Calculated properties

Crystal & Space group & Case & Method & Calculated minimum direct band gap [eV] & measured \\
\hline
Ba$_3$SSe$_2$ & Immm & - & HSE06 & 3.043 & - \\
B$_2$PAs & I$\bar{4}$2d & under uniaxial strain of -4.5% in the [110] direction, other dimensions fixed & GFN1-xTB (tight binding) & 1.275 & - \\
RbBa$_2$TaO$_5$ & Immm & keeping the RbSr$_2$TaO$_5$ lattice & r2SCAN+D3(BJ)-ATM & 4.038 & - \\
RbCsIn$_2$Se$_4$ & P$\bar{6}$m2 & - & PBEsol & 1.270 & - \\
dialuminum trisulfide & C2/m & - & DD-RSH-CAM & 4.167 & Al2S3 (α, P61): band gap 4.1 eV (300 K) \\
Li$_2$Mg$_2$TlGaO$_6$ & C2 & +1.5% (001) biaxial strain, out-of-plane dimension fixed & DD-r2SCANH & 4.416 & - \\
SrPdF6 & R-3m & - & PBEsol & 2.050 & - \\
In2Al3P4As & R3m & - & r2SCAN+rVV10 & 1.511 & - \\